{"compound": "(111) face of bare palladium", "system": "ordered monolayer of the amine C6H7N (R-NH2 → RNH2*, R = phenyl), 3.81 molecules per square nanometre, with 2 in the computational cell", "method": "rev-vdW-DF2", "remark": "not checked against measurements; r2SCAN+rVV10's magnetism here may be an artefact", "reaction energy per molecule relative to the uncoated surface and gas-phase molecules (negative = favorable) [eV]": -1.19, "reaction energy per unit area relative to the uncoated surface and gas-phase molecules (negative = favorable) [eV/nm²]": -4.5, "work function of the bare surface [eV]": 5.58}
{"compound": "bare AlN(10-10) surface", "system": "ordered monolayer of the carboxylic acid C5H10O2 (R-COOH → RCOO* + H*, R = butyl, H* on a surface anion), 3.24 molecules per square nanometre, with 1 in the computational cell", "method": "BEEF-vdW on rev-vdW-DF2 geometries", "remark": "not checked against measurements", "reaction energy per molecule relative to the uncoated surface and gas-phase molecules (negative = favorable) [eV]": -4.56}
{"compound": "bare TiN(100) surface", "system": "ordered monolayer of the alcohol C10H5F17O (R-OH → RO* + ½ H2, R = 1H,1H,2H,2H-perfluorodecyl), 3.2 molecules per square nanometre, with 2 in the computational cell", "method": "BEEF-vdW on rev-vdW-DF2 geometries", "remark": "not checked against measurements", "reaction energy per molecule relative to the uncoated surface and gas-phase molecules (negative = favorable) [eV]": -1.93, "work function of the bare surface [eV]": 3.14}
{"compound": "bare Ta(110)", "system": "ordered monolayer of the amine C18H39N (R-NH2 → RNH2*, R = octadecyl), 4.35 molecules per nm², 1 per cell", "method": "r2SCAN+rVV10 on rev-vdW-DF2 geometries", "remark": "not checked against measurements", "reaction energy per molecule relative to the uncoated surface and gas-phase molecules (negative = favorable) [eV]": -2.40, "work function of the bare surface [eV]": 5.01}
{"compound": "clean alpha-Al2O3 (1-102)", "system": "ordered monolayer of the phosphonic acid C10H6F17O3P (R-PO(OH)2 → RPO3H* + H*, R = 1H,1H,2H,2H-perfluorodecyl, H* on a surface anion), 2.05 molecules per square nanometre, with 1 in the computational cell", "method": "rev-vdW-DF2", "remark": "not checked against measurements", "reaction energy per molecule relative to the uncoated surface and gas-phase molecules (negative = favorable) [eV]": -4.60, "reaction energy per unit area relative to the uncoated surface and gas-phase molecules (negative = favorable) [eV/nm²]": -9.4}
{"compound": "pristine (10-10) surface of wurtzite ZnO", "system": "ordered monolayer of the thiol C11H25NS (R-SH → RS* + H*, R = 11-aminoundecyl, H* on a surface anion), 2.98 molecules per square nanometre, with 1 in the computational cell", "method": "r2SCAN+rVV10 on rev-vdW-DF2 geometries", "remark": "not checked against measurements", "reaction energy per molecule relative to the uncoated surface and gas-phase molecules (negative = favorable) [eV]": -3.04}
{"compound": "(110) face of bare niobium", "system": "ordered monolayer of the carboxylic acid C7H6O2 (R-COOH → RCOO* + ½ H2, R = phenyl), 4.34 molecules per square nanometre, with 2 in the computational cell", "method": "BEEF-vdW on rev-vdW-DF2 geometries", "remark": "not checked against measurements; a carboxylate has bent over, and binds through its carbon too", "reaction energy per molecule relative to the uncoated surface and gas-phase molecules (negative = favorable) [eV]": -2.79}
{"compound": "bare tetragonal SrTiO3(001), TiO2-ended", "system": "ordered monolayer of the thiol C12H26S (R-SH → RS* + H*, R = dodecyl, H* on a surface anion), 3.3 molecules per square nanometre, with 1 in the computational cell", "method": "r2SCAN+rVV10 on rev-vdW-DF2 geometries", "remark": "not checked against measurements", "reaction energy per molecule relative to the uncoated surface and gas-phase molecules (negative = favorable) [eV]": -2.03}
{"compound": "bare Ni(111)", "system": "ordered monolayer of the alcohol C8H18O (R-OH → RO* + ½ H2, R = octyl), 3.85 molecules per nm², 1 per cell", "method": "r2SCAN+rVV10 on rev-vdW-DF2 geometries", "remark": "not checked against measurements", "reaction energy per molecule relative to the uncoated surface and gas-phase molecules (negative = favorable) [eV]": -1.55, "work function of the bare surface [eV]": 5.03}
{"compound": "(111) face of bare iridium", "system": "ordered monolayer of the phosphonic acid C11H26NO3P (R-PO(OH)2 → RPO3H* + ½ H2, R = 11-aminoundecyl), 3.93 molecules per square nanometre, with 1 in the computational cell", "method": "BEEF-vdW on rev-vdW-DF2 geometries", "remark": "not checked against measurements; a thicker slab probably binds a little more strongly", "reaction energy per molecule relative to the uncoated surface and gas-phase molecules (negative = favorable) [eV]": -1.55}
{"compound": "bare Rh(111)", "system": "ordered monolayer of the phosphonic acid C11H23O3P (R-PO(OH)2 → RPO3H* + ½ H2, R = undec-10-enyl), 4.02 molecules per nm², 1 per cell", "method": "r2SCAN+rVV10 on rev-vdW-DF2 geometries", "remark": "not checked against measurements", "reaction energy per molecule relative to the uncoated surface and gas-phase molecules (negative = favorable) [eV]": -2.63, "work function of the bare surface [eV]": 5.25}
{"compound": "bare Ti(0001)", "system": "ordered monolayer of the carboxylic acid C5H10O2 (R-COOH → RCOO* + ½ H2, R = butyl), 3.85 molecules per nm², 2 per cell", "method": "BEEF-vdW on rev-vdW-DF2 geometries", "remark": "not checked against measurements; r2SCAN+rVV10's magnetism here may be an artefact; a carboxylate has bent over, and binds through its carbon too; without spin, though the layer may be magnetic", "reaction energy per molecule relative to the uncoated surface and gas-phase molecules (negative = favorable) [eV]": -4.59}
{"compound": "(111) face of bare platinum", "system": "ordered monolayer of the phosphonic acid C6H2F5O3P (R-PO(OH)2 → RPO3H* + ½ H2, R = pentafluorophenyl), 4.28 molecules per square nanometre, with 2 in the computational cell", "method": "optB88-vdW on rev-vdW-DF2 geometries", "remark": "not checked against measurements", "reaction energy per molecule relative to the uncoated surface and gas-phase molecules (negative = favorable) [eV]": -1.43}
{"compound": "(111) face of bare gold", "system": "ordered monolayer of the alkyne C6H10 (R-C≡CH → RCC* + ½ H2, R = butyl), 5.49 molecules per square nanometre, with 2 in the computational cell", "method": "optB88-vdW on rev-vdW-DF2 geometries", "remark": "not checked against measurements; without the herringbone reconstruction", "reaction energy per molecule relative to the uncoated surface and gas-phase molecules (negative = favorable) [eV]": -0.09}
{"compound": "hydrogen-terminated silicon (100) 2×1 surface with one hydrogen atom on every dimer atom", "system": "ordered monolayer of the alkene C9H10 (Si-H* + R-CH=CH2 → Si-CH2CH2R*, R = benzyl), 3.38 molecules per square nanometre, with 2 in the computational cell", "method": "rev-vdW-DF2", "remark": "not checked against measurements", "reaction energy per molecule relative to the uncoated surface and gas-phase molecules (negative = favorable) [eV]": -1.82, "reaction energy per unit area relative to the uncoated surface and gas-phase molecules (negative = favorable) [eV/nm²]": -6.1}
{"compound": "bare hexagonal La2O3(0001)", "system": "ordered monolayer of the carboxylic acid C13H26O2 (R-COOH → RCOO* + H*, R = dodecyl, H* on a surface anion), 4.99 molecules per square nanometre, with 2 in the computational cell", "method": "BEEF-vdW on rev-vdW-DF2 geometries", "remark": "not checked against measurements; includes a rearrangement of the surface", "reaction energy per molecule relative to the uncoated surface and gas-phase molecules (negative = favorable) [eV]": -1.43}
{"compound": "bare rutile TiO2(110)", "system": "ordered monolayer of the sulfonic acid C8H18O3S (R-SO3H → RSO3* + H*, R = octyl, H* on a surface anion), 5.23 molecules per nm², 2 per cell", "method": "r2SCAN+rVV10 on rev-vdW-DF2 geometries", "remark": "not checked against measurements; sensitive to the slab's thickness; not every molecule is bonded to the surface; protons moved, so the layer isn't quite the equation's product", "reaction energy per molecule relative to the uncoated surface and gas-phase molecules (negative = favorable) [eV]": -2.26}
{"compound": "bare monoclinic ZrO2(-111)", "system": "ordered monolayer of C6H6O (R-OH → RO* + H*, R = phenyl, H* on a surface anion), 2.25 molecules per nm², 1 per cell", "method": "r2SCAN+rVV10 on rev-vdW-DF2 geometries", "remark": "not checked against measurements", "reaction energy per molecule relative to the uncoated surface and gas-phase molecules (negative = favorable) [eV]": -2.25}
{"compound": "bare MgO(100) surface", "system": "ordered monolayer of the phosphonic acid C12H27O3P (R-PO(OH)2 → RPO3H* + H*, R = dodecyl, H* on a surface anion), 3.25 molecules per square nanometre, with 2 in the computational cell", "method": "rev-vdW-DF2", "remark": "not checked against measurements", "reaction energy per molecule relative to the uncoated surface and gas-phase molecules (negative = favorable) [eV]": -3.08, "reaction energy per unit area relative to the uncoated surface and gas-phase molecules (negative = favorable) [eV/nm²]": -10.0}
{"compound": "bare RuAl(110) surface", "system": "ordered monolayer of the thiol C6HF5S (R-SH → RS* + ½ H2, R = pentafluorophenyl), 2.66 molecules per square nanometre, with 1 in the computational cell", "method": "rev-vdW-DF2", "remark": "not checked against measurements; r2SCAN+rVV10's magnetism here may be an artefact; a packing with broken molecules is lower, so the layer may not last", "reaction energy per molecule relative to the uncoated surface and gas-phase molecules (negative = favorable) [eV]": -2.31, "reaction energy per unit area relative to the uncoated surface and gas-phase molecules (negative = favorable) [eV/nm²]": -6.1}
{"compound": "bare Cu(100)", "system": "ordered monolayer of C6H6O (R-OH → RO* + ½ H2, R = phenyl), 3.94 molecules per nm², 2 per cell", "method": "BEEF-vdW on rev-vdW-DF2 geometries", "remark": "not checked against measurements", "reaction energy per molecule relative to the uncoated surface and gas-phase molecules (negative = favorable) [eV]": -0.35, "work function of the bare surface [eV]": 4.74}
{"compound": "pristine (010) surface of β-Ga2O3", "system": "ordered monolayer of the alcohol C8H18O (R-OH → RO* + H*, R = octyl, H* on a surface anion), 1.46 molecules per square nanometre, with 1 in the computational cell", "method": "r2SCAN+rVV10 on rev-vdW-DF2 geometries", "remark": "not checked against measurements; the uncoated surface has a lower, rebuilt form; includes a rearrangement of the surface", "reaction energy per molecule relative to the uncoated surface and gas-phase molecules (negative = favorable) [eV]": -3.27}
{"compound": "(111) face of bare silver", "system": "ordered monolayer of the carboxylic acid C7HF5O2 (R-COOH → RCOO* + ½ H2, R = pentafluorophenyl), 2.78 molecules per square nanometre, with 1 in the computational cell", "method": "r2SCAN+rVV10 on rev-vdW-DF2 geometries", "remark": "not checked against measurements", "reaction energy per molecule relative to the uncoated surface and gas-phase molecules (negative = favorable) [eV]": -0.91, "work function of the bare surface [eV]": 4.53}
{"compound": "clean rutile SnO2(110)", "system": "ordered monolayer of the phosphonic acid C8H19O3P (R-PO(OH)2 → RPO3H* + H*, R = octyl, H* on a surface anion), 2.33 molecules per square nanometre, with 1 in the computational cell", "method": "BEEF-vdW on rev-vdW-DF2 geometries", "remark": "not checked against measurements; sensitive to the slab's thickness; protons moved, so the layer isn't quite the equation's product", "reaction energy per molecule relative to the uncoated surface and gas-phase molecules (negative = favorable) [eV]": -3.57}